Formula; System; Method; Remark; ¹⁷O CQ [MHz]; Quadrupole asymmetry parameter
baddeleyite-type hafnium dioxide; complex of a N dopant on an O site and a Ta dopant on a Hf site, charge +1, spin 1/2, on the O site with 3 Hf at a mean 2.08 Å, about C1 symmetry, nucleus: O with 3 Hf at 2.05 to 2.13 Å, 2.79 Å from the atom with the most spin; hybrid DFT (HSE06); "this charge is never the stable one; the sign means little, as η is near 1"; 0.62; 0.91